[r2SCAN + Boltzmann transport with a constant mean free path] Ni2Sc3Si3 (space group Cmcm, orthorhombic), r2SCAN structure, axes a < b < c (remark: not checked against measurements): orbital MR (B ⊥ I, Bλ = 100 T nm, three-axis average) = 0.71 %, orbital MR (B ⊥ I, Bλ = 1000 T nm, three-axis average) = 21 %, longitudinal Lorentz-force magnetoresistance Δρ/ρ0 (three-axis mean, B × mean free path = 100 T nm) = 0.19 %, longitudinal Lorentz-force magnetoresistance Δρ/ρ0 (three-axis mean, B × mean free path = 1000 T nm) = 4.5 %
[HSE06 + Boltzmann transport with a constant mean free path] PdIrB (space group Fdd2, orthorhombic), r2SCAN structure, axes c < a < b (remark: not checked against measurements): orbital MR (B ⊥ I, Bλ = 100 T nm, three-axis average) = 1.6 %, orbital MR (B ⊥ I, Bλ = 1000 T nm, three-axis average) = 56 %, longitudinal Lorentz-force magnetoresistance Δρ/ρ0 (three-axis mean, B × mean free path = 100 T nm) = 0.83 %, longitudinal Lorentz-force magnetoresistance Δρ/ρ0 (three-axis mean, B × mean free path = 1000 T nm) = 20 %
[r2SCAN + spin-orbit coupling + Boltzmann transport with a constant mean free path] OsLaGe3 (space group I4mm, tetragonal), r2SCAN structure (remark: not checked against measurements): orbital MR (B ⊥ I, Bλ = 100 T nm, three-axis average) = 0.61 %, orbital MR (B ⊥ I, Bλ = 1000 T nm, three-axis average) = 24 %, longitudinal Lorentz-force magnetoresistance Δρ/ρ0 (three-axis mean, B × mean free path = 100 T nm) = 0.21 %, longitudinal Lorentz-force magnetoresistance Δρ/ρ0 (three-axis mean, B × mean free path = 1000 T nm) = 7.7 %
[r2SCAN + Boltzmann transport with a constant mean free path] NbIrSi (space group Pnma), r2SCAN structure, axes b < a < c (remark: not checked against measurements): orbital MR (B ⊥ I, Bλ = 100 T nm, three-axis average) = 2.0 %, orbital MR (B ⊥ I, Bλ = 1000 T nm, three-axis average) = 75 %, longitudinal Lorentz-force magnetoresistance Δρ/ρ0 (three-axis mean, B × mean free path = 100 T nm) = 0.88 %, longitudinal Lorentz-force magnetoresistance Δρ/ρ0 (three-axis mean, B × mean free path = 1000 T nm) = 20 %
[r2SCAN + spin-orbit coupling + Boltzmann transport with a constant mean free path] NiTaTe2 (space group Pmna, orthorhombic), r2SCAN structure, axes c < b < a (remark: not checked against measurements; without dispersion, so weakly bound layers or chains may lie too far apart): orbital MR (B ⊥ I, Bλ = 100 T nm, three-axis average) = 2.1 %, orbital MR (B ⊥ I, Bλ = 1000 T nm, three-axis average) = 61 %, longitudinal Lorentz-force magnetoresistance Δρ/ρ0 (three-axis mean, B × mean free path = 100 T nm) = 0.54 %, longitudinal Lorentz-force magnetoresistance Δρ/ρ0 (three-axis mean, B × mean free path = 1000 T nm) = 13 %
[r2SCAN + Boltzmann transport with a constant mean free path] La3Sn4 (space group Cmcm), r2SCAN structure, axes a < b < c (remark: not checked against measurements): orbital MR (B ⊥ I, Bλ = 100 T nm, three-axis average) = 2.1 %, orbital MR (B ⊥ I, Bλ = 1000 T nm, three-axis average) = 48 %, longitudinal Lorentz-force magnetoresistance Δρ/ρ0 (three-axis mean, B × mean free path = 100 T nm) = 0.79 %, longitudinal Lorentz-force magnetoresistance Δρ/ρ0 (three-axis mean, B × mean free path = 1000 T nm) = 9.4 %
[HSE06 + Boltzmann transport with a constant mean free path] SnNi2P (space group Pnma, orthorhombic), r2SCAN structure, axes b < c < a (remark: not checked against measurements): orbital MR (B ⊥ I, Bλ = 100 T nm, three-axis average) = 2.8 %, orbital MR (B ⊥ I, Bλ = 1000 T nm, three-axis average) = 44 %, longitudinal Lorentz-force magnetoresistance Δρ/ρ0 (three-axis mean, B × mean free path = 100 T nm) = 1.2 %, longitudinal Lorentz-force magnetoresistance Δρ/ρ0 (three-axis mean, B × mean free path = 1000 T nm) = 15 %
[PBEsol + Boltzmann transport with a constant mean free path] CoW2B2 (space group Immm, orthorhombic), r2SCAN structure, axes a < b < c (remark: not checked against measurements): orbital MR (B ⊥ I, Bλ = 100 T nm, three-axis average) = 1.2 %, orbital MR (B ⊥ I, Bλ = 1000 T nm, three-axis average) = 34 %, longitudinal Lorentz-force magnetoresistance Δρ/ρ0 (three-axis mean, B × mean free path = 100 T nm) = 0.44 %, longitudinal Lorentz-force magnetoresistance Δρ/ρ0 (three-axis mean, B × mean free path = 1000 T nm) = 13 %
[LAK + Boltzmann transport with a constant mean free path] YRu2Si2 (space group I4/mmm), r2SCAN structure (remark: not checked against measurements): orbital MR (B ⊥ I, Bλ = 100 T nm, three-axis average) = 0.37 %, orbital MR (B ⊥ I, Bλ = 1000 T nm, three-axis average) = 16 %, longitudinal Lorentz-force magnetoresistance Δρ/ρ0 (three-axis mean, B × mean free path = 100 T nm) = 0.14 %, longitudinal Lorentz-force magnetoresistance Δρ/ρ0 (three-axis mean, B × mean free path = 1000 T nm) = 6.7 %
[LAK + Boltzmann transport with a constant mean free path] ScNi2In (space group Fm-3m), r2SCAN structure (remark: not checked against measurements): orbital MR (B ⊥ I, Bλ = 100 T nm, three-axis average) = 0.80 %, orbital MR (B ⊥ I, Bλ = 1000 T nm, three-axis average) = 25 %, longitudinal Lorentz-force magnetoresistance Δρ/ρ0 (three-axis mean, B × mean free path = 100 T nm) = 0.25 %, longitudinal Lorentz-force magnetoresistance Δρ/ρ0 (three-axis mean, B × mean free path = 1000 T nm) = 6.9 %
[r2SCAN + Boltzmann transport with a constant mean free path] Zn2La (space group Imma, orthorhombic), r2SCAN structure, axes a < c < b (remark: not checked against measurements): orbital MR (B ⊥ I, Bλ = 100 T nm, three-axis average) = 2.5 %, orbital MR (B ⊥ I, Bλ = 1000 T nm, three-axis average) = 54 %, longitudinal Lorentz-force magnetoresistance Δρ/ρ0 (three-axis mean, B × mean free path = 100 T nm) = 1.4 %, longitudinal Lorentz-force magnetoresistance Δρ/ρ0 (three-axis mean, B × mean free path = 1000 T nm) = 30 %
[PBEsol + Boltzmann transport with a constant mean free path] SnCdNa2 (space group P6_3/mmc, hexagonal), r2SCAN structure (remark: not checked against measurements; its Fermi surface is small, so slight doping could change this greatly): orbital MR (B ⊥ I, Bλ = 100 T nm, three-axis average) = 4.9 %, orbital MR (B ⊥ I, Bλ = 1000 T nm, three-axis average) = 120 %, longitudinal Lorentz-force magnetoresistance Δρ/ρ0 (three-axis mean, B × mean free path = 100 T nm) = 0.22 %, longitudinal Lorentz-force magnetoresistance Δρ/ρ0 (three-axis mean, B × mean free path = 1000 T nm) = 3.3 %
[LAK + Boltzmann transport with a constant mean free path] 1T-TiSe2 (space group P-3m1), r2SCAN structure (remark: not checked against measurements; without dispersion, so weakly bound layers or chains may lie too far apart; it has a gap, or nearly one, in some functional, so may be no metal; the lattice has imaginary phonons at 295 K in one or more functionals): orbital MR (B ⊥ I, Bλ = 100 T nm, three-axis average) = 2.9 %, orbital MR (B ⊥ I, Bλ = 1000 T nm, three-axis average) = 140 %, longitudinal Lorentz-force magnetoresistance Δρ/ρ0 (three-axis mean, B × mean free path = 100 T nm) = 0.64 %, longitudinal Lorentz-force magnetoresistance Δρ/ρ0 (three-axis mean, B × mean free path = 1000 T nm) = 14 %
[PBEsol + Boltzmann transport with a constant mean free path] SnRhZr (space group P-62c, hexagonal), r2SCAN structure (remark: not checked against measurements): orbital MR (B ⊥ I, Bλ = 100 T nm, three-axis average) = 1.2 %, orbital MR (B ⊥ I, Bλ = 1000 T nm, three-axis average) = 48 %, longitudinal Lorentz-force magnetoresistance Δρ/ρ0 (three-axis mean, B × mean free path = 100 T nm) = 0.69 %, longitudinal Lorentz-force magnetoresistance Δρ/ρ0 (three-axis mean, B × mean free path = 1000 T nm) = 29 %
[PBEsol + Boltzmann transport with a constant mean free path] Ir3LaGe2 (space group P6/mmm, hexagonal), r2SCAN structure (remark: not checked against measurements): orbital MR (B ⊥ I, Bλ = 100 T nm, three-axis average) = 2.1 %, orbital MR (B ⊥ I, Bλ = 1000 T nm, three-axis average) = 33 %, longitudinal Lorentz-force magnetoresistance Δρ/ρ0 (three-axis mean, B × mean free path = 100 T nm) = 0.63 %, longitudinal Lorentz-force magnetoresistance Δρ/ρ0 (three-axis mean, B × mean free path = 1000 T nm) = 11 %
[r2SCAN + Boltzmann transport with a constant mean free path] Ca5Au2 (space group C2/c), r2SCAN structure, axes b < c < a (remark: not checked against measurements): orbital MR (B ⊥ I, Bλ = 100 T nm, three-axis average) = 4.7 %, orbital MR (B ⊥ I, Bλ = 1000 T nm, three-axis average) = 93 %, longitudinal Lorentz-force magnetoresistance Δρ/ρ0 (three-axis mean, B × mean free path = 100 T nm) = 3.0 %, longitudinal Lorentz-force magnetoresistance Δρ/ρ0 (three-axis mean, B × mean free path = 1000 T nm) = 48 %
[LAK + Boltzmann transport with a constant mean free path] Sn2Rh (space group I4/mcm, tetragonal), r2SCAN structure (remark: not checked against measurements): orbital MR (B ⊥ I, Bλ = 100 T nm, three-axis average) = 2.0 %, orbital MR (B ⊥ I, Bλ = 1000 T nm, three-axis average) = 48 %, longitudinal Lorentz-force magnetoresistance Δρ/ρ0 (three-axis mean, B × mean free path = 100 T nm) = 1.2 %, longitudinal Lorentz-force magnetoresistance Δρ/ρ0 (three-axis mean, B × mean free path = 1000 T nm) = 17 %
[PBEsol + Boltzmann transport with a constant mean free path] zirconium silicon telluride (space group P4/nmm, tetragonal), r2SCAN structure (remark: not checked against measurements; without dispersion, so weakly bound layers or chains may lie too far apart): orbital MR (B ⊥ I, Bλ = 100 T nm, three-axis average) = 2.8 %, orbital MR (B ⊥ I, Bλ = 1000 T nm, three-axis average) = 100 %, longitudinal Lorentz-force magnetoresistance Δρ/ρ0 (three-axis mean, B × mean free path = 100 T nm) = 2.4 %, longitudinal Lorentz-force magnetoresistance Δρ/ρ0 (three-axis mean, B × mean free path = 1000 T nm) = 60 %
[r2SCAN + spin-orbit coupling + Boltzmann transport with a constant mean free path] Al2SrSi2 (space group P-3m1, trigonal), r2SCAN structure (remark: not checked against measurements): orbital MR (B ⊥ I, Bλ = 100 T nm, three-axis average) = 3.3 %, orbital MR (B ⊥ I, Bλ = 1000 T nm, three-axis average) = 140 %, longitudinal Lorentz-force magnetoresistance Δρ/ρ0 (three-axis mean, B × mean free path = 100 T nm) = 0.99 %, longitudinal Lorentz-force magnetoresistance Δρ/ρ0 (three-axis mean, B × mean free path = 1000 T nm) = 16 %
[PBEsol + Boltzmann transport with a constant mean free path] Bi8Ni8SI (space group P4, tetragonal), r2SCAN structure (remark: not checked against measurements): orbital MR (B ⊥ I, Bλ = 100 T nm, three-axis average) = 2.4 %, orbital MR (B ⊥ I, Bλ = 1000 T nm, three-axis average) = 70 %, longitudinal Lorentz-force magnetoresistance Δρ/ρ0 (three-axis mean, B × mean free path = 100 T nm) = 1.1 %, longitudinal Lorentz-force magnetoresistance Δρ/ρ0 (three-axis mean, B × mean free path = 1000 T nm) = 20 %
[PBEsol + Boltzmann transport with a constant mean free path] Ca5Cu2Cd (space group I4/mcm), r2SCAN structure (remark: not checked against measurements): orbital MR (B ⊥ I, Bλ = 100 T nm, three-axis average) = 6.0 %, orbital MR (B ⊥ I, Bλ = 1000 T nm, three-axis average) = 130 %, longitudinal Lorentz-force magnetoresistance Δρ/ρ0 (three-axis mean, B × mean free path = 100 T nm) = 3.1 %, longitudinal Lorentz-force magnetoresistance Δρ/ρ0 (three-axis mean, B × mean free path = 1000 T nm) = 48 %
[LAK + Boltzmann transport with a constant mean free path] ruthenium, r2SCAN structure (remark: not checked against measurements): orbital MR (B ⊥ I, Bλ = 100 T nm, three-axis average) = 0.45 %, orbital MR (B ⊥ I, Bλ = 1000 T nm, three-axis average) = 15 %, longitudinal Lorentz-force magnetoresistance Δρ/ρ0 (three-axis mean, B × mean free path = 100 T nm) = 0.10 %, longitudinal Lorentz-force magnetoresistance Δρ/ρ0 (three-axis mean, B × mean free path = 1000 T nm) = 3.0 %
[HSE06 + Boltzmann transport with a constant mean free path] Ir4Si5 (space group P2_1/m, monoclinic), r2SCAN structure, axes b < a < c (remark: not checked against measurements): orbital MR (B ⊥ I, Bλ = 100 T nm, three-axis average) = 1.1 %, orbital MR (B ⊥ I, Bλ = 1000 T nm, three-axis average) = 34 %, longitudinal Lorentz-force magnetoresistance Δρ/ρ0 (three-axis mean, B × mean free path = 100 T nm) = 0.25 %, longitudinal Lorentz-force magnetoresistance Δρ/ρ0 (three-axis mean, B × mean free path = 1000 T nm) = 7.1 %
[PBEsol + Boltzmann transport with a constant mean free path] NiYSi (space group Pnma, orthorhombic), r2SCAN structure, axes b < a < c (remark: not checked against measurements): orbital MR (B ⊥ I, Bλ = 100 T nm, three-axis average) = 2.4 %, orbital MR (B ⊥ I, Bλ = 1000 T nm, three-axis average) = 51 %, longitudinal Lorentz-force magnetoresistance Δρ/ρ0 (three-axis mean, B × mean free path = 100 T nm) = 1.3 %, longitudinal Lorentz-force magnetoresistance Δρ/ρ0 (three-axis mean, B × mean free path = 1000 T nm) = 24 %
[r2SCAN + Boltzmann transport with a constant mean free path] In2Sr4N (space group I4_1/amd, tetragonal), r2SCAN structure (remark: not checked against measurements): orbital MR (B ⊥ I, Bλ = 100 T nm, three-axis average) = 3.6 %, orbital MR (B ⊥ I, Bλ = 1000 T nm, three-axis average) = 97 %, longitudinal Lorentz-force magnetoresistance Δρ/ρ0 (three-axis mean, B × mean free path = 100 T nm) = 0.85 %, longitudinal Lorentz-force magnetoresistance Δρ/ρ0 (three-axis mean, B × mean free path = 1000 T nm) = 6.5 %
[r2SCAN + spin-orbit coupling + Boltzmann transport with a constant mean free path] LaPd2In (space group P63/mmc), r2SCAN structure (remark: not checked against measurements): orbital MR (B ⊥ I, Bλ = 100 T nm, three-axis average) = 3.0 %, orbital MR (B ⊥ I, Bλ = 1000 T nm, three-axis average) = 65 %, longitudinal Lorentz-force magnetoresistance Δρ/ρ0 (three-axis mean, B × mean free path = 100 T nm) = 1.2 %, longitudinal Lorentz-force magnetoresistance Δρ/ρ0 (three-axis mean, B × mean free path = 1000 T nm) = 16 %
[PBEsol + Boltzmann transport with a constant mean free path] MoRhP (space group Pnma), r2SCAN structure, axes b < a < c (remark: not checked against measurements): orbital MR (B ⊥ I, Bλ = 100 T nm, three-axis average) = 2.0 %, orbital MR (B ⊥ I, Bλ = 1000 T nm, three-axis average) = 62 %, longitudinal Lorentz-force magnetoresistance Δρ/ρ0 (three-axis mean, B × mean free path = 100 T nm) = 0.81 %, longitudinal Lorentz-force magnetoresistance Δρ/ρ0 (three-axis mean, B × mean free path = 1000 T nm) = 20 %
[PBEsol + Boltzmann transport with a constant mean free path] SnNi4Lu (space group F-43m, cubic), r2SCAN structure (remark: not checked against measurements): orbital MR (B ⊥ I, Bλ = 100 T nm, three-axis average) = 2.2 %, orbital MR (B ⊥ I, Bλ = 1000 T nm, three-axis average) = 45 %, longitudinal Lorentz-force magnetoresistance Δρ/ρ0 (three-axis mean, B × mean free path = 100 T nm) = 1.2 %, longitudinal Lorentz-force magnetoresistance Δρ/ρ0 (three-axis mean, B × mean free path = 1000 T nm) = 21 %
[r2SCAN + spin-orbit coupling + Boltzmann transport with a constant mean free path] Mg2BaLi2Si2 (space group R-3m, rhombohedral), r2SCAN structure (remark: not checked against measurements; its Fermi surface is small, so slight doping could change this greatly; it has a gap, or nearly one, in some functional, so may be no metal): orbital MR (B ⊥ I, Bλ = 100 T nm, three-axis average) = 4.5 %, orbital MR (B ⊥ I, Bλ = 1000 T nm, three-axis average) = 210 %, longitudinal Lorentz-force magnetoresistance Δρ/ρ0 (three-axis mean, B × mean free path = 100 T nm) = 1.5 %, longitudinal Lorentz-force magnetoresistance Δρ/ρ0 (three-axis mean, B × mean free path = 1000 T nm) = 28 %
[r2SCAN + spin-orbit coupling + Boltzmann transport with a constant mean free path] Rh5Ge3 (space group Pbam, orthorhombic), r2SCAN structure, axes c < a < b (remark: not checked against measurements): orbital MR (B ⊥ I, Bλ = 100 T nm, three-axis average) = 2.2 %, orbital MR (B ⊥ I, Bλ = 1000 T nm, three-axis average) = 65 %, longitudinal Lorentz-force magnetoresistance Δρ/ρ0 (three-axis mean, B × mean free path = 100 T nm) = 0.75 %, longitudinal Lorentz-force magnetoresistance Δρ/ρ0 (three-axis mean, B × mean free path = 1000 T nm) = 16 %
[r2SCAN + Boltzmann transport with a constant mean free path] epsilon-InAu3, r2SCAN structure, axes a < c < b (remark: not checked against measurements): orbital MR (B ⊥ I, Bλ = 100 T nm, three-axis average) = 2.7 %, orbital MR (B ⊥ I, Bλ = 1000 T nm, three-axis average) = 51 %, longitudinal Lorentz-force magnetoresistance Δρ/ρ0 (three-axis mean, B × mean free path = 100 T nm) = 1.4 %, longitudinal Lorentz-force magnetoresistance Δρ/ρ0 (three-axis mean, B × mean free path = 1000 T nm) = 21 %
[LAK + Boltzmann transport with a constant mean free path] PdY (space group Cmcm, orthorhombic), r2SCAN structure, axes a < c < b (remark: not checked against measurements): orbital MR (B ⊥ I, Bλ = 100 T nm, three-axis average) = 0.61 %, orbital MR (B ⊥ I, Bλ = 1000 T nm, three-axis average) = 23 %, longitudinal Lorentz-force magnetoresistance Δρ/ρ0 (three-axis mean, B × mean free path = 100 T nm) = 0.30 %, longitudinal Lorentz-force magnetoresistance Δρ/ρ0 (three-axis mean, B × mean free path = 1000 T nm) = 12 %